| Formula | Symmetry | System | Theory | Remark | Result |
|---|---|---|---|---|---|
| Ba2 O6 Ti1 Zr1 | P4mm | neutral Ba-site vacancy, cell size N_atoms = 30 | DD-PBE0 | - | computed E_gap (HOMO-LUMO) 0.000 eV; net magnetic moment of the simulation cell (spin only) 2 Bohr magnetons; max. atomic spin moment ms 0.375 Bohr magnetons |
| Ba3 Mg4 Zn4 | I-42m | neutral antisite Mg on the Zn sublattice, cell size N_atoms = 33 | PBEsol | - | average DOS within approximately ±0.4 eV of the Fermi level 0.788 states/eV per atom |
| Ru1 Ta1 Zr1 | I4mm | - | r2SCAN | - | cell volume per atom 17.7 Å³ per atom |
| Ag6 Au5 Zn1(001) surface | Immm | 6.0 Å thick film | r2SCAN | doubtful | average DOS within approximately ±0.2 eV of the Fermi level 0.306 states/eV per atom |
| In2 Pt1 Sc1(001) surface | Cmcm | 3.8 Å thick film | HSEsol | - | WF 3.96 eV |
| I6 Mn2 Pb1 | C2/m | nanosheet, 1 ML | HSE12s | - | magnetic moment 1.11 Bohr magnetons per atom |
| Cd1 In11 Sc2 Y2 | I4mm | pair in the middle configuration | r2SCAN+SOC | doubtful: the reference from which the result counts may be unsound | pair interaction energy (negative = attractive) -0.152 eV |
| Pb8 S1 Se6 Te1 | Cmmm | neutral Pb-site vacancy (next to 1 S and 5 Se), cell size N_atoms = 32 | LDA | - | computed largest eigenvalue gap in the neighborhood of the Fermi level 0.467 eV; computed E_gap (HOMO-LUMO) 0.000 eV |
| Ca1 Cl6 Rb1 V1 | P312 | - | TM | - | max. atomic spin moment ms 1.855 Bohr magnetons |
| C1 S1 Zr4 | P2/m | - | SevenNet-l3i5 (machine-learned potential) | - | modulus of rigidity (Hill average) 47.18 GPa; E_Hill 125.7 GPa; νH 0.332; polycrystalline longitudinal sound velocity 5.599 km/s; shear sound speed (polycrystalline) 2.809 km/s; Debye characteristic temperature from elastic data 351.9 K |
| Hf1 Se7 Te3 Zr4 | P3m1 | - | r2SCAN+D3(BJ) | - | average DOS within approximately ±0.4 eV of the Fermi level 0.194 states/eV per atom |
| L12 Fe3Ni | Pm-3m | - | LDA | doubtful | mean Fermi speed 2.623 10⁵ m/s |